Calculated properties

| Compound | Space group | Case | Theory | Result |
|---|---|---|---|---|
| B2 cobalt monoaluminide | Pm-3m | (211) face | DFT (r2SCAN) | γ<sub>surf</sub> 2.72 J/m2 |
| La<sub>8</sub>Cu<sub>8</sub>MnO<sub>17</sub> | P3m1 | - | r2SCAN+U | spin-spiral stabilization energy relative to the most stable collinear configuration 2.1 meV per magnetic atom; spin-spiral twist rate q 628 ° per nm; pitch length of the magnetic spiral 6 Å; angle away from parallel or antiparallel alignment for the spiral's nearest rotating spins 60 deg |
| lithium iron sulfate fluoride | C2/m | - | r2SCAN+U | calculated E<sub>g</sub>^dir 2.65 eV |
| VCuSi | Pnma | - | DFT (r2SCAN) | maximum on-site magnetic moment 0.81 μB; magnetic polarization J 0.00 T; spin polarization ratio at the Fermi energy (absolute value) 0.00 %; energy of the lowest non-ferromagnetic order relative to the ferromagnetic state -8 meV per magnetic atom |